First-principles data

Q: What does HSE06 on r2SCAN+rVV10 geometries give for a t-HfO2 (112) slab in vacuum (P42/nmc, 8 cation layers) (hkl for a 3.6 × 3.6 × 5.2 Å cell, ε_biax = -3%, bare) (remark: this method missed its lab check; it may have no barrier to the lower form; only metastable; the k-mesh can miss a band edge)?
A: The average bulk-referenced IP of the two surfaces is 8.05 eV.

Task: estimate the HSE06 on r2SCAN+rVV10 geometries result for a free-standing Hf0.5Zr0.5O2 slab (parent phase: polar orthorhombic Pca21, orientation: (001), cation layers: 8) (polar c axis, alternating Hf/Zr planes, 1 × (F⁻ added to the positive face, O → F on the negative face) per 26 Å² surface cell) (remark: this method missed its lab check; the k-mesh can miss a band edge).
Answer: IP (bulk VBM, P⁺ surface) 7.58 eV and ionisation potential from the bulk valence band maximum at the negatively polarised face 8.26 eV

Q: What does r2SCAN+rVV10 give for a free-standing (001) film of 4 cation layers cut from tetragonal (P42/nmc) ZrO2 (indexed on a 3.6 × 3.6 × 5.2 Å cell, with 2 H2O taken up on each face per 26 Å² cell) (remark: not checked against measurements; the film left that phase as it relaxed, and what it became depends on the search; sensitive to the arrangement of H; the k-mesh can miss a band edge)?
A: The ionisation energy (mean of both faces) is 5.90 eV, the electron affinity E_vac − EC (avg. of both sides) is 1.29 eV and the theoretical band gap (counting any surface states) is 4.61 eV.